Calculated properties

r2SCAN meta-GGA predicts that HfMnAs in Pnma has an E_f of -0.8 eV per atom.